First-principles data

HSE06 predicts that orthorhombic Cs2Zn3S4 in Ccce has a volume per atom of 26.3 A^3/atom.
PBE predicts that Na4AuB3O6 in Im-3m has an E_form of -1.48 eV atom⁻¹.
HSE06 predicts that rhombohedral Ba2SrV2O8 in R3m has a calculated Eg^dir of 5.51 eV.
r2SCAN gives orthorhombic EuPdIn4 in Cmcm a net magnetic moment μ of 0.00 μB per atom.
r2SCAN+rVV10 predicts that orthorhombic SbClF2 in Ama2 has a calculated Eg^dir of 4.53 eV.
r2SCAN predicts that orthorhombic BaAg2SnSe4 in I222 has a mass density of 5.71 g/cm3, a formation energy ΔEcp relative to the most competing phases of -33 meV per atom and a cohesive energy of the solid of 3.52 eV atom⁻¹. Experimentally, it has a density of 5.941 g/cm³ (orthorhombic, X-ray density).
r2SCAN gives hexagonal YNi3Al2 in P6/mmm a calculated band gap of 0.00 eV.
r2SCAN+D3 gives S3O4Cl4 in P1 a volume per atom of 24.2 A^3/atom.